First-principles data

Crystal  Space group  Method  Result
MgLi2SiS4  I-4  HSE06 hybrid DFT  calculated energy band gap 4.54 eV
Cd3Pb4S3Se4  R3m  HSE06 hybrid DFT  calculated minimum direct band gap 1.171 eV